First-principles data

Formula & Space group & Functional & Elastic constant C$_{44}$ [GPa] & Poisson's ratio (Hill) & Longitudinal wave velocity of the polycrystalline aggregate [km/s] & v$_t$ (polycrystal) [km/s] & Debye characteristic temperature from elastic data [K] \\
\hline
TaAs & I4$_1$md, tetragonal & r2SCAN+SOC & 96.88 & 0.269 & 5.137 & 2.888 & 369.1 \\